Calculated properties

compound, symmetry, system, method, remark, result
Cr2 N5 Ti3(100), C2/m, 12.8 Å film, DFT-PBEsol, -, N(E) within ~0.2 eV of EF 0.402 states/eV per atom; spin polarisation of the electronic states near the Fermi level -21.73 %; highest spin moment of any atom 1.730 μB
Ag3 Al4, I4/mmm, "neutral silver self-interstitial, 35-atom cell, Ag-rich", DFT-PBEsol, doubtful, defect formation energy 2.28 eV